Simulation summary

zircon-type BiVO4
functional: HSE06
electronic contribution to the dielectric constant: 4.95
lowest zone-center optical phonon frequency: 56 1/cm
highest phonon frequency at Γ with the non-analytical term correction: 952 1/cm

SrTa2O6 in Pnma
functional: HSE06
electronic contribution to the dielectric constant: 4.18
lowest zone-center optical phonon frequency: 42 1/cm
highest phonon frequency at Γ with the non-analytical term correction: 926 1/cm

Ac2O3 in P-3m1
functional: r2SCAN
electronic contribution to the dielectric constant: 4.19
lowest zone-center optical phonon frequency: 80 1/cm
highest phonon frequency at Γ with the non-analytical term correction: 520 1/cm

inverse trirutile Cr2WO6 in P42/mnm
functional: HSE06, on the structure from r2SCAN
electronic contribution to the dielectric constant: 5.66

hexagonal Bi2Ge2Te5
functional: r2SCAN
electronic contribution to the dielectric constant: 34.72

La2SiO5 in P21/c
functional: HSE06
electronic contribution to the dielectric constant: 3.43
lowest zone-center optical phonon frequency: 88 1/cm
highest phonon frequency at Γ with the non-analytical term correction: 1043 1/cm

BaSrO2 in R-3m
functional: r2SCAN
electronic contribution to the dielectric constant: 3.74
lowest zone-center optical phonon frequency: 77 1/cm
highest phonon frequency at Γ with the non-analytical term correction: 439 1/cm

monoclinic Gd2Mo3O12
functional: HSE06, on the structure from r2SCAN
electronic contribution to the dielectric constant: 3.88

MgTa2O6 in P4_2/mnm
functional: HSE06
electronic contribution to the dielectric constant: 4.36
lowest zone-center optical phonon frequency: 28 1/cm
highest phonon frequency at Γ with the non-analytical term correction: 903 1/cm

Sr2Ti3O8 in C2/m
functional: r2SCAN
electronic contribution to the dielectric constant: 4.35
lowest zone-center optical phonon frequency: 50 1/cm
highest phonon frequency at Γ with the non-analytical term correction: 744 1/cm

zircon LuVO4
functional: HSE06
electronic contribution to the dielectric constant: 3.83
lowest zone-center optical phonon frequency: 105 1/cm
highest phonon frequency at Γ with the non-analytical term correction: 995 1/cm

NaCaAlF6 in P321
functional: r2SCAN
electronic contribution to the dielectric constant: 1.91
lowest zone-center optical phonon frequency: 58 1/cm
highest phonon frequency at Γ with the non-analytical term correction: 675 1/cm

Hf3SnO8 in P-1
functional: r2SCAN
electronic contribution to the dielectric constant: 4.49
lowest zone-center optical phonon frequency: 81 1/cm
highest phonon frequency at Γ with the non-analytical term correction: 791 1/cm

Ca4LuO(BO3)3 in Cm
functional: r2SCAN
electronic contribution to the dielectric constant: 3.04
lowest zone-center optical phonon frequency: 70 1/cm
highest phonon frequency at Γ with the non-analytical term correction: 1373 1/cm

BaLa2ZnO5 in I4/mcm
functional: HSE06
electronic contribution to the dielectric constant: 4.16
lowest zone-center optical phonon frequency: 62 1/cm
highest phonon frequency at Γ with the non-analytical term correction: 636 1/cm

Zr3SnO8 in P-43m
functional: r2SCAN
electronic contribution to the dielectric constant: 5.00
lowest zone-center optical phonon frequency: 116 1/cm
highest phonon frequency at Γ with the non-analytical term correction: 728 1/cm